EuClF [P4/nmm]; r2SCAN; minimum europium–fluorine bond distance d_min: 2.61 Å; minimum europium–chlorine bond distance d_min: 2.94 Å
ScZr2Ga [P4/mmm]; r2SCAN; PDOS(EF) of scandium 3d orbitals per eV per atom of Sc: 1.00; PDOS(EF) of zirconium 4d orbitals per eV per atom of Zr: 1.18; PDOS(EF) of gallium 4s orbitals per eV per atom of Ga: 0.009; PDOS(EF) of gallium 4p orbitals per eV per atom of Ga: 0.16
SrMn2S4 [Fdd2]; r2SCAN; number of 3d electrons per manganese atom in filled states: 5.3; band center ε_3d − E_VBM of occupied Mn states: -2.94 eV; number of 3p electrons per sulfur atom in filled states: 5.0; band center ε_3p − E_VBM of occupied S states: -2.57 eV
Dy5Sb3 [P63/mcm]; r²SCAN+rVV10; bulk elastic modulus: 76 GPa
Y2AtCl2 [C2/m]; r²SCAN+rVV10; electron effective mass along b: 0.90 m_0; effective mass of electrons at an angle of 3° to the crystallographic c axis: 1.5 m_0; electron eff. mass (3° off the (100) normal): 9.1 m_0
In2SbP [Cm]; HSE06; calculated VBM–CBM gap: 0.51 eV
C34H32N4O8Zn2 [P-1]; r²SCAN+rVV10; mean Bader charge on nitrogen atoms: -1.22 e; mean Bader charge on hydrogen atoms: 0.05 e; mean Bader charge on zinc atoms: 1.35 e; mean Bader charge on carbon atoms: 0.31 e; mean Bader charge on oxygen atoms: -1.26 e
C10H18AgN3O6 [P-1]; r²SCAN+rVV10; hole effective mass along [100]: 2.0 m_0; hole effective mass at 17° from the c* axis: 22 m_0
C2H2K2N8O5 [Pnna]; r²SCAN+rVV10; m*h,b: 24 m_0; hole effective mass along [100]: 24 m_0; hole mass parallel to the c-axis: 31 m_0
MnAlF5 [Immm]; HSE06; largest absolute integrated magnetization in any Mn atomic sphere: 4.19 Bohr magnetons [experiment: MnAlF5 (phase not stated): ordered moment 4.05 μB (for Mn, 1.2 K)]
V5Se4S4 [C2/m]; r2SCAN; Vzz at the S nucleus: 2.52 ×10²¹ V/m²; EFG asymmetry parameter η at the S site: 0.43; magnitude of the S quadrupole coupling constant: 4.24 MHz; highest nuclear quadrupole resonance frequency of sulfur: 2.18 MHz
LaScNiP2 [P63mc]; HSE06; calculated minimum direct band gap: 0.50 eV; calculated band gap including spin-orbit coupling: 0.07 eV; calculated Eg^dir (with SOC): 0.49 eV
HfPt6Zn [P4/mmm]; r2SCAN; ρλ product along the least favorable axis: 12.7 ×10⁻¹⁶ Ω m²
Rb2Cd2SbP [P-6m2]; HSE06; calculated VBM–CBM gap: 0.09 eV
AlTi4Te8 [F-43m]; HSE06; calculated VBM–CBM gap: 0.56 eV
CaAuAl2 [Cmcm]; r2SCAN; N(EF) including spin-orbit coupling: 0.31 per eV per atom